We ran PBEsol+SOC on Cu4Ag4Ge (copper silver germanide) (No. 139) (remark: doubtful) and found that its mean density of states in a window of roughly ±0.2 eV centred on E_F is 0.261 states/eV per atom.
When tetragonal MoO4Sr is calculated with PET-OMAD-S (machine-learned potential), the bulk elastic modulus is 69 GPa. In experiments on it, the bulk modulus is 73 GPa.
When Y2Mn4Sn3Si (yttrium manganese tin silicide) (No. 38) is calculated with r2SCAN meta-GGA (remark: not the ground state), the mean density of states in a window of roughly ±0.4 eV centred on E_F is 0.495 states/eV per atom, the spin polarization around the Fermi energy is -46.25 %, the largest single-site spin moment (m_max) is 3.884 μ_B and the enthalpy of mixing ΔH_mix from the I4/mmm end members YMn2Si2 and YMn2Sn2 is 24.67 meV atom⁻¹.
We ran DFT (PBEsol) on Hf2GaSb3 (P-4m2) and found that its mean atomic volume is 21.5 Å³ per atom.
When AlBGaInP4 (No. 6) is calculated with HSE12s, the mean atomic volume is 19.2 Å³ per atom.
We ran HISS+SOC on the W-Pt-Cu compound WPtCu (No. 129) (+2% biaxial strain in the (110) plane, other dimensions held) and found that its theoretical energy gap is 0.00 eV.
We ran SOGGA on Al4CN2O (No. 121) and found that its E_f is -1.29 eV atom⁻¹.
When SrV2PdS8 (strontium vanadium palladium sulfide) (No. 147) is calculated with DFT (PBEsol), the wavenumber of the lowest-lying optical phonon at the Brillouin zone centre (negative if imaginary) is 49.02 cm-1.